Relaxed structures from a DFT study of Cl on C's site at the Si core of the Frank partial of vacancy type in SiC (P63mc)

They can include metastable forms and reference structures, such as a clean host or a free molecule. Learned potentials proposed many of the starting structures, and made any amorphous part.

The defect in the dipole's cell (C359ClSi360, charge +1), relaxed in r2SCAN:
720
Lattice="15.9459 -19.0004 0.0069 16.0182 19.0004 0.1043 0 0 12.3107" pbc="T T T"
Si 19.47 -8.437 0.046
C 14.191 -6.491 0.046
C 21.252 -8.994 0.051
Si 24.798 -8.038 0.069
C 19.474 -6.549 0.062
C 24.798 -6.159 0.071
Si 15.975 -5.931 0.059
Si 21.225 -5.874 0.065
C 16.021 -4.061 0.087
C 21.233 -4.006 0.076
C 10.706 -3.709 0.061
Si 17.781 -3.439 0.085
Si 12.544 -3.337 0.091
C 17.856 -1.566 0.105
Si 16.116 -0.934 0.125
Si 21.291 -0.91 0.084
C 16.102 0.931 0.142
C 21.194 0.913 0.13
Si 19.479 1.552 0.132
C 8.988 2.867 0.115
C 14.284 3.412 0.141
C 19.474 3.423 0.114
Si 10.731 3.748 0.144
Si 21.232 3.987 0.107
Si 16.021 4.059 0.124
C 10.688 5.609 0.109
Si 7.122 5.749 0.065
C 21.272 5.847 0.096
C 16.006 5.933 0.106
Si 12.456 6.377 0.109
Si 17.767 6.573 0.097
C 7.129 7.658 0.065
C 12.468 8.257 0.092
C 17.768 8.464 0.084
Si 10.66 8.684 0.086
Si 15.992 9.078 0.086
C 10.663 10.569 0.071
C 12.685 -1.511 0.165
Si 10.975 -0.868 0.22
Si 14.371 1.552 0.175
C 11.037 0.92 0.277
Si 9.219 1.025 0.389
Si 6.363 0.23 1.226
C 7.998 -3.32 1.409
Si 4.466 -2.306 1.428
C 4.502 -0.357 1.356
C 16.802 -16.749 1.489
C 18.627 -14.197 1.527
C 13.246 -14.033 1.52
Si 15.047 -13.481 1.526
C 15.046 -11.569 1.548
C 9.731 -11.112 1.529
Si 13.287 -10.826 1.544
C 7.946 -8.392 1.509
Si 11.513 -8.15 1.543
C 6.166 -5.677 1.483
Si 7.971 -5.226 1.467
C 2.636 -2.902 1.46
Si 0.826 0.328 1.451
C 6.355 2.287 1.482
Si 2.682 2.882 1.48
Si 20.415 -13.516 1.551
C 20.405 -11.586 1.575
Si 18.611 -10.995 1.564
C 18.597 -9.096 1.579
C 13.265 -8.935 1.557
C 23.924 -8.741 1.605
Si 16.828 -8.458 1.575
Si 22.117 -8.306 1.595
C 16.838 -6.569 1.596
C 22.113 -6.433 1.605
C 11.517 -6.268 1.557
Si 18.601 -5.94 1.603
Si 13.335 -5.833 1.586
Si 23.858 -5.71 1.607
C 18.634 -4.066 1.622
C 13.392 -3.984 1.625
C 23.828 -3.87 1.611
Si 15.174 -3.418 1.631
Si 20.377 -3.409 1.621
Si 9.816 -3.012 1.604
Si 25.518 -2.994 1.61
C 29.13 -2.936 1.601
C 20.465 -1.55 1.636
Si 24 -1.341 1.614
Si 18.7 -0.937 1.647
C 30.934 -0.303 1.582
Cl 25.414 0.427 1.592
Si 27.607 0.577 1.6
C 27.407 2.51 1.609
Si 29.238 3.052 1.608
Si 8.04 3.31 1.629
C 22.086 3.332 1.639
Si 23.865 3.766 1.619
C 8.032 5.222 1.616
C 23.933 5.62 1.62
C 18.635 5.934 1.638
Si 25.753 5.988 1.625
Si 9.778 6.1 1.641
Si 15.123 6.538 1.643
Si 20.41 6.508 1.63
C 9.798 7.986 1.626
Si 7.983 8.376 1.606
C 15.123 8.425 1.628
C 20.417 8.39 1.62
Si 23.995 8.719 1.62
Si 13.33 8.942 1.628
Si 18.655 9.077 1.621
C 13.32 10.845 1.614
C 18.644 10.975 1.609
Si 11.512 11.299 1.609
Si 22.204 11.413 1.607
Si 16.862 11.632 1.609
C 11.499 13.222 1.603
C 16.846 13.555 1.597
Si 13.23 14.08 1.6
Si 18.645 14.172 1.587
Si 14.999 16.753 1.584
C 15.267 -1.554 1.667
Si 13.54 -0.914 1.701
C 13.557 0.927 1.729
C 18.645 0.925 1.664
Si 22.149 1.47 1.66
Si 16.922 1.564 1.679
C 11.674 3.324 1.693
C 16.88 3.441 1.664
Si 13.403 3.992 1.678
Si 18.625 4.059 1.651
C 13.369 5.844 1.651
C 9.947 -1.179 1.789
Si 11.82 1.509 1.79
C 8.762 -0.07 2.039
C 7.285 -0.563 2.611
Si 7.184 -2.512 2.904
Si 3.583 0.307 2.931
C 14.071 -16.686 3.041
Si 15.903 -16.089 3.037
Si 8.847 -7.852 3.046
C 8.832 -5.953 3.023
Si 5.316 -4.949 3.015
C 5.35 -3.005 2.977
C 1.739 -0.324 2.979
C 3.598 2.239 3.01
Si 5.414 2.91 3.031
C 15.926 -14.169 3.061
Si 17.725 -13.552 3.071
Si 12.386 -13.301 3.065
C 17.722 -11.635 3.097
C 12.385 -11.391 3.079
Si 15.946 -10.968 3.092
Si 21.267 -10.884 3.122
Si 10.638 -10.573 3.069
C 15.935 -9.075 3.109
C 21.252 -8.994 3.129
C 10.6 -8.683 3.075
Si 14.177 -8.368 3.102
Si 19.47 -8.437 3.124
Si 24.798 -8.038 3.145
C 14.191 -6.491 3.123
C 19.474 -6.549 3.14
C 24.799 -6.159 3.144
Si 15.975 -5.931 3.137
Si 21.225 -5.874 3.147
Si 10.659 -5.573 3.095
Si 26.526 -5.27 3.15
C 10.706 -3.709 3.139
Si 28.197 -2.348 3.143
Si 30.052 0.364 3.149
C 5.389 4.874 3.082
Si 7.122 5.749 3.143
C 7.129 7.658 3.143
C 10.663 10.569 3.148
C 21.306 10.844 3.147
Si 19.541 11.585 3.145
C 14.154 13.494 3.141
C 19.532 13.505 3.129
Si 15.938 14.185 3.135
C 15.917 16.117 3.123
Si 17.744 16.75 3.104
C 16.022 -4.061 3.165
C 21.233 -4.006 3.16
Si 17.781 -3.439 3.167
Si 12.544 -3.337 3.168
Si 22.959 -3.348 3.181
C 26.503 -3.32 3.15
C 17.857 -1.566 3.19
C 12.685 -1.511 3.243
C 23.095 -1.436 3.197
Si 16.116 -0.934 3.207
Si 21.291 -0.909 3.188
C 28.159 -0.268 3.16
C 16.104 0.93 3.227
C 21.198 0.913 3.19
Si 19.484 1.551 3.192
C 8.988 2.867 3.193
C 24.695 3.085 3.178
Si 26.544 3.305 3.172
C 14.284 3.412 3.22
C 19.476 3.422 3.187
Si 10.73 3.748 3.221
Si 21.235 3.983 3.175
Si 16.021 4.059 3.203
C 26.606 5.226 3.158
C 10.688 5.608 3.187
C 21.273 5.845 3.166
C 16.006 5.932 3.184
Si 23.073 6.322 3.157
Si 12.456 6.377 3.187
Si 17.767 6.572 3.176
C 23.078 8.197 3.157
C 12.468 8.257 3.17
C 17.768 8.464 3.162
Si 10.66 8.684 3.164
Si 21.322 8.954 3.157
Si 15.992 9.078 3.164
C 15.977 10.982 3.151
Si 14.179 11.55 3.151
Si 10.975 -0.869 3.298
Si 14.373 1.552 3.257
C 11.037 0.92 3.355
Si 9.219 1.025 3.467
Si 24.171 1.367 3.545
Si 6.363 0.23 4.304
C 4.502 -0.357 4.435
Si 7.971 -5.226 4.544
C 7.998 -3.32 4.487
C 2.636 -2.902 4.539
Si 4.465 -2.306 4.506
Si 0.823 0.326 4.536
C 16.801 -16.751 4.569
C 18.627 -14.198 4.605
C 13.242 -14.039 4.598
Si 15.041 -13.486 4.604
Si 20.414 -13.516 4.629
C 15.046 -11.57 4.626
C 9.734 -11.103 4.606
Si 18.611 -10.995 4.642
Si 13.289 -10.823 4.621
C 13.265 -8.933 4.634
C 7.946 -8.39 4.585
Si 11.513 -8.149 4.62
C 11.516 -6.268 4.634
C 6.166 -5.676 4.56
C 6.354 2.286 4.56
Si 2.681 2.881 4.559
C 20.405 -11.586 4.653
C 18.598 -9.096 4.658
C 23.925 -8.742 4.682
Si 16.828 -8.458 4.654
Si 22.117 -8.307 4.673
C 16.839 -6.569 4.674
C 22.116 -6.437 4.683
Si 18.602 -5.94 4.682
Si 13.335 -5.833 4.664
Si 23.864 -5.718 4.69
C 18.634 -4.067 4.702
C 13.392 -3.985 4.703
C 23.844 -3.895 4.696
Si 15.173 -3.419 4.709
Si 20.377 -3.408 4.707
Si 9.816 -3.012 4.681
Si 25.496 -2.976 4.691
C 29.126 -2.935 4.682
C 15.266 -1.555 4.746
C 20.464 -1.549 4.726
Si 24.222 -1.106 4.711
Si 18.706 -0.935 4.731
C 30.937 -0.307 4.674
C 25.3 0.445 4.703
Si 27.216 0.547 4.684
C 18.67 0.929 4.746
Si 22.095 1.522 4.723
C 27.383 2.519 4.693
Si 29.207 3.031 4.69
Si 8.04 3.31 4.707
C 16.885 3.441 4.742
C 22.076 3.375 4.722
Si 23.865 3.824 4.723
Si 18.631 4.057 4.729
C 8.032 5.222 4.694
C 23.934 5.656 4.703
C 13.369 5.844 4.728
C 18.638 5.932 4.715
Si 25.759 6.001 4.703
Si 9.778 6.1 4.719
Si 15.122 6.538 4.721
Si 20.413 6.506 4.707
C 9.798 7.985 4.704
Si 7.984 8.376 4.684
C 15.123 8.425 4.706
C 20.418 8.388 4.697
Si 23.995 8.721 4.697
Si 13.33 8.942 4.706
Si 18.656 9.076 4.698
C 13.32 10.844 4.691
C 18.644 10.975 4.687
Si 11.513 11.299 4.687
Si 22.203 11.414 4.684
Si 16.862 11.632 4.687
C 11.499 13.22 4.681
C 16.846 13.555 4.675
Si 13.227 14.083 4.68
Si 18.645 14.172 4.665
Si 14.995 16.751 4.665
Si 13.54 -0.915 4.779
C 13.556 0.927 4.808
Si 16.937 1.564 4.76
C 11.674 3.324 4.771
Si 13.403 3.992 4.756
C 9.946 -1.179 4.867
Si 11.819 1.509 4.868
C 8.762 -0.07 5.117
C 7.285 -0.563 5.689
Si 7.184 -2.513 5.981
Si 3.581 0.306 6.01
C 14.057 -16.692 6.116
Si 15.89 -16.095 6.114
C 15.922 -14.172 6.138
Si 17.722 -13.554 6.148
Si 12.39 -13.295 6.142
Si 10.64 -10.57 6.148
Si 8.847 -7.851 6.124
C 8.831 -5.952 6.101
Si 5.316 -4.949 6.092
C 5.35 -3.005 6.054
C 1.737 -0.325 6.059
C 3.597 2.238 6.088
Si 5.413 2.909 6.109
C 17.721 -11.636 6.174
C 12.388 -11.385 6.157
Si 15.946 -10.969 6.17
Si 21.267 -10.884 6.2
C 15.935 -9.075 6.186
C 21.252 -8.995 6.207
C 10.6 -8.68 6.153
Si 14.176 -8.368 6.18
Si 19.472 -8.435 6.202
Si 24.8 -8.042 6.224
C 14.191 -6.49 6.201
C 19.477 -6.547 6.218
C 24.802 -6.169 6.225
Si 15.976 -5.931 6.215
Si 21.23 -5.868 6.224
Si 10.659 -5.573 6.173
Si 26.523 -5.266 6.227
C 16.022 -4.061 6.243
C 21.246 -4.001 6.236
C 10.706 -3.709 6.217
Si 17.782 -3.439 6.244
Si 12.543 -3.337 6.246
Si 22.983 -3.321 6.235
C 26.495 -3.33 6.225
Si 28.171 -2.332 6.218
C 23.146 -1.424 6.234
C 28.094 -0.271 6.204
Si 29.988 0.357 6.207
C 24.71 3.1 6.24
Si 26.553 3.33 6.237
C 5.389 4.873 6.16
C 26.61 5.249 6.239
Si 7.122 5.749 6.221
C 21.274 5.852 6.249
Si 23.071 6.337 6.242
C 7.129 7.657 6.22
C 23.077 8.207 6.237
C 12.469 8.256 6.248
C 17.768 8.464 6.239
Si 10.661 8.682 6.241
Si 21.321 8.957 6.234
Si 15.992 9.078 6.241
C 10.665 10.566 6.226
C 21.305 10.846 6.224
C 15.976 10.982 6.228
Si 14.178 11.551 6.228
Si 19.54 11.586 6.223
C 14.152 13.494 6.219
C 19.531 13.506 6.206
Si 15.937 14.185 6.213
C 15.914 16.115 6.202
Si 17.741 16.749 6.182
C 17.856 -1.566 6.267
C 12.683 -1.512 6.321
Si 16.117 -0.935 6.284
Si 21.342 -0.91 6.255
C 16.108 0.93 6.302
C 21.261 0.918 6.283
Si 24.51 1.259 6.262
Si 14.375 1.552 6.334
Si 19.519 1.55 6.281
C 8.987 2.867 6.27
C 14.285 3.412 6.297
C 19.482 3.422 6.269
Si 10.73 3.748 6.299
Si 21.236 3.991 6.265
Si 16.022 4.059 6.28
C 10.688 5.608 6.264
C 16.007 5.932 6.261
Si 12.457 6.377 6.264
Si 17.767 6.572 6.252
Si 10.974 -0.869 6.375
C 11.036 0.92 6.433
Si 9.219 1.025 6.545
Si 6.363 0.229 7.381
C 4.503 -0.358 7.512
C 16.795 -16.753 7.645
C 6.166 -5.676 7.638
Si 7.971 -5.226 7.622
C 7.998 -3.32 7.564
C 2.636 -2.903 7.616
Si 4.465 -2.307 7.584
Si 0.807 0.325 7.608
C 6.355 2.286 7.637
Si 2.677 2.879 7.636
C 18.625 -14.199 7.683
C 13.242 -14.038 7.676
Si 15.04 -13.486 7.681
Si 20.413 -13.517 7.706
C 15.046 -11.57 7.704
C 20.404 -11.587 7.731
C 9.734 -11.098 7.684
Si 18.611 -10.996 7.719
Si 13.29 -10.822 7.699
C 18.598 -9.096 7.735
C 13.265 -8.932 7.713
Si 16.828 -8.457 7.731
C 7.946 -8.387 7.664
Si 11.512 -8.149 7.699
C 11.516 -6.268 7.712
Si 13.334 -5.834 7.742
C 30.91 -0.307 7.739
C 25.331 0.431 7.737
Si 27.228 0.523 7.749
Si 18.645 14.172 7.743
Si 14.984 16.754 7.74
C 23.925 -8.745 7.76
Si 22.118 -8.307 7.75
C 16.84 -6.568 7.751
C 22.117 -6.437 7.76
Si 18.604 -5.938 7.758
Si 23.864 -5.714 7.763
C 18.639 -4.064 7.777
C 13.391 -3.985 7.781
C 23.843 -3.893 7.767
Si 15.172 -3.419 7.786
Si 20.386 -3.404 7.776
Si 9.816 -3.012 7.759
Si 25.493 -2.972 7.766
C 29.117 -2.932 7.757
C 15.264 -1.555 7.822
C 20.479 -1.544 7.79
Si 24.223 -1.096 7.763
Si 18.716 -0.937 7.802
C 18.677 0.926 7.817
Si 22.199 1.502 7.832
Si 16.941 1.563 7.833
C 27.381 2.52 7.765
Si 29.201 3.029 7.763
Si 8.04 3.31 7.785
C 11.674 3.324 7.848
C 16.884 3.44 7.819
C 22.093 3.358 7.796
Si 23.877 3.807 7.773
Si 13.404 3.992 7.833
Si 18.628 4.058 7.805
C 8.032 5.222 7.771
C 23.935 5.652 7.774
C 13.369 5.844 7.806
C 18.636 5.933 7.792
Si 25.757 6.007 7.779
Si 9.778 6.099 7.796
Si 15.123 6.538 7.798
Si 20.41 6.513 7.784
C 9.799 7.985 7.782
Si 7.984 8.375 7.762
C 15.123 8.425 7.783
C 20.417 8.393 7.775
Si 23.995 8.726 7.776
Si 13.33 8.942 7.783
Si 18.655 9.078 7.776
C 13.321 10.844 7.769
C 18.643 10.976 7.764
Si 11.513 11.299 7.764
Si 22.203 11.415 7.762
Si 16.861 11.632 7.765
C 11.499 13.219 7.758
C 16.846 13.555 7.752
Si 13.223 14.087 7.756
C 9.946 -1.179 7.945
Si 13.539 -0.915 7.856
C 13.556 0.927 7.883
Si 11.819 1.509 7.945
C 8.761 -0.07 8.195
C 7.285 -0.563 8.767
C 5.35 -3.005 9.132
Si 7.184 -2.513 9.059
C 1.736 -0.325 9.13
Si 3.581 0.306 9.084
C 14.055 -16.692 9.193
Si 15.889 -16.096 9.189
C 15.921 -14.172 9.216
Si 17.721 -13.554 9.225
Si 12.389 -13.296 9.217
C 12.387 -11.386 9.234
Si 15.946 -10.969 9.247
Si 10.639 -10.57 9.226
C 10.6 -8.681 9.233
Si 8.847 -7.851 9.203
C 8.831 -5.952 9.18
Si 5.316 -4.949 9.17
Si 24.484 1.263 9.182
C 3.597 2.238 9.164
Si 5.413 2.909 9.186
C 5.389 4.873 9.237
C 17.721 -11.636 9.252
Si 21.267 -10.884 9.278
C 15.935 -9.075 9.264
C 21.252 -8.995 9.284
Si 14.176 -8.368 9.258
Si 19.472 -8.435 9.279
Si 24.8 -8.042 9.3
C 14.191 -6.49 9.279
C 19.477 -6.547 9.295
C 24.802 -6.169 9.301
Si 15.976 -5.931 9.292
Si 21.23 -5.868 9.299
Si 10.659 -5.573 9.251
Si 26.523 -5.266 9.302
C 16.022 -4.061 9.319
C 21.246 -4.001 9.311
C 10.706 -3.709 9.294
Si 17.781 -3.439 9.318
Si 12.543 -3.337 9.324
Si 22.981 -3.32 9.299
C 26.495 -3.331 9.304
Si 28.169 -2.332 9.295
C 17.856 -1.566 9.337
C 23.142 -1.423 9.303
Si 21.338 -0.911 9.328
C 28.087 -0.271 9.295
Si 29.985 0.357 9.281
C 8.988 2.867 9.348
C 24.705 3.098 9.298
Si 26.549 3.328 9.3
C 19.479 3.423 9.342
Si 21.232 3.996 9.324
C 26.608 5.247 9.316
C 10.688 5.608 9.342
Si 7.122 5.749 9.298
C 16.007 5.932 9.339
C 21.272 5.855 9.321
Si 23.07 6.336 9.31
Si 12.457 6.377 9.342
Si 17.767 6.573 9.33
C 7.129 7.657 9.298
C 23.077 8.206 9.313
C 12.469 8.256 9.325
C 17.768 8.465 9.317
Si 10.661 8.682 9.319
Si 21.32 8.957 9.313
Si 15.992 9.078 9.319
C 10.665 10.566 9.304
C 21.305 10.846 9.303
C 15.976 10.982 9.306
Si 14.178 11.551 9.305
Si 19.54 11.586 9.3
C 14.152 13.494 9.295
C 19.531 13.506 9.284
Si 15.936 14.185 9.289
C 15.914 16.115 9.275
Si 17.741 16.749 9.257
C 12.683 -1.511 9.398
Si 16.117 -0.934 9.358
C 16.108 0.93 9.375
C 21.244 0.918 9.352
Si 14.375 1.552 9.409
Si 19.509 1.552 9.353
C 14.285 3.412 9.375
Si 10.73 3.748 9.377
Si 16.022 4.059 9.357
Si 10.974 -0.869 9.453
C 11.036 0.92 9.51
Si 9.219 1.025 9.622
Si 6.362 0.229 10.458
C 7.998 -3.32 10.642
C 4.502 -0.357 10.588
C 16.8 -16.751 10.72
C 7.946 -8.391 10.742
C 6.166 -5.676 10.716
Si 7.971 -5.226 10.7
C 2.636 -2.903 10.692
Si 4.465 -2.306 10.661
Si 0.821 0.326 10.679
C 6.355 2.286 10.715
Si 2.68 2.881 10.712
C 18.626 -14.198 10.76
C 13.24 -14.04 10.753
Si 15.04 -13.486 10.759
Si 20.414 -13.516 10.784
C 15.045 -11.571 10.782
C 20.405 -11.586 10.808
C 9.734 -11.105 10.763
Si 18.611 -10.996 10.796
Si 13.288 -10.824 10.777
C 18.598 -9.096 10.812
C 13.265 -8.934 10.791
C 23.925 -8.742 10.838
Si 16.828 -8.458 10.808
Si 22.117 -8.307 10.827
Si 11.512 -8.15 10.777
C 16.839 -6.569 10.828
C 22.115 -6.437 10.837
C 11.516 -6.268 10.79
Si 18.602 -5.94 10.835
Si 13.335 -5.833 10.82
Si 23.864 -5.718 10.836
C 23.843 -3.894 10.837
Si 20.377 -3.408 10.846
Si 9.816 -3.012 10.837
Si 25.495 -2.976 10.839
C 29.124 -2.935 10.831
Si 24.217 -1.109 10.818
C 30.933 -0.307 10.803
C 25.274 0.45 10.772
Si 27.203 0.548 10.815
C 27.378 2.517 10.836
Si 29.204 3.029 10.836
Si 23.86 3.82 10.824
C 8.032 5.222 10.849
C 23.931 5.654 10.847
Si 7.984 8.376 10.839
C 13.32 10.844 10.846
C 18.644 10.975 10.842
Si 11.513 11.299 10.841
Si 22.203 11.414 10.84
Si 16.862 11.632 10.842
C 11.499 13.22 10.836
C 16.846 13.555 10.829
Si 13.226 14.083 10.832
Si 18.645 14.172 10.82
Si 14.993 16.751 10.814
C 18.634 -4.067 10.853
C 13.392 -3.985 10.858
Si 15.173 -3.419 10.863
C 15.266 -1.554 10.898
C 20.462 -1.549 10.857
Si 13.54 -0.915 10.933
Si 18.704 -0.935 10.874
C 18.664 0.929 10.892
Si 22.058 1.531 10.909
Si 16.933 1.564 10.908
Si 8.04 3.31 10.862
C 11.674 3.324 10.926
C 16.883 3.441 10.896
C 22.067 3.381 10.868
Si 13.403 3.992 10.911
Si 18.629 4.058 10.883
C 13.369 5.844 10.884
C 18.637 5.933 10.87
Si 25.757 5.999 10.857
Si 9.778 6.1 10.874
Si 15.123 6.538 10.876
Si 20.412 6.507 10.863
C 9.798 7.985 10.859
C 15.123 8.425 10.861
C 20.418 8.389 10.853
Si 23.995 8.72 10.854
Si 13.33 8.942 10.861
Si 18.656 9.077 10.854
C 9.946 -1.179 11.022
C 13.556 0.927 10.959
Si 11.819 1.509 11.022
C 8.762 -0.07 11.273
C 7.284 -0.562 11.844
Si 24.172 1.369 11.948
Si 7.183 -2.512 12.137
Si 5.316 -4.949 12.248
C 5.35 -3.005 12.209
C 1.739 -0.324 12.208
Si 3.583 0.307 12.162
C 3.598 2.239 12.242
C 14.069 -16.686 12.267
Si 15.902 -16.089 12.265
C 15.925 -14.169 12.293
Si 17.725 -13.552 12.302
Si 12.384 -13.303 12.294
C 17.721 -11.635 12.329
C 12.384 -11.392 12.312
Si 15.946 -10.968 12.324
Si 10.637 -10.574 12.305
C 15.935 -9.075 12.341
C 10.6 -8.683 12.31
Si 14.176 -8.368 12.335
Si 8.847 -7.852 12.281
C 8.832 -5.953 12.257
Si 10.659 -5.573 12.328
C 23.095 -1.434 12.344
C 28.149 -0.266 12.341
Si 30.047 0.364 12.338
Si 5.414 2.91 12.263
C 5.389 4.874 12.315
Si 17.744 16.75 12.335
Si 21.267 -10.884 12.355
Si 26.526 -5.27 12.38
Si 22.959 -3.347 12.354
C 26.501 -3.32 12.378
Si 28.194 -2.348 12.371
C 24.691 3.078 12.361
Si 26.541 3.302 12.364
C 26.603 5.224 12.398
Si 23.072 6.322 12.397
C 23.078 8.197 12.393
Si 21.321 8.954 12.391
C 21.306 10.844 12.38
C 15.977 10.982 12.384
Si 14.179 11.55 12.383
Si 19.541 11.585 12.378
C 14.154 13.494 12.372
C 19.532 13.505 12.362
Si 15.938 14.185 12.367
C 15.917 16.117 12.353
